Simulation summary

r2SCAN meta-GGA gives trigonal RbKIrF₆ (#149) a distance to the convex hull of 57 meV/atom, a crystal binding energy relative to isolated atoms of 3.93 eV atom⁻¹, a ρ_calc of 3.93 g/cm3, a ΔHf (incl. SOC) of -2.401 eV atom⁻¹ and a cohesive energy per atom with spin-orbit coupling (SOC) of 3.87 eV atom⁻¹.
r2SCAN meta-GGA gives orthorhombic LaYIr₂Ge₄ (#71) an optical dielectric constant (real part, 633 nm) of 5.6 and an ε2 at 633 nm of 14.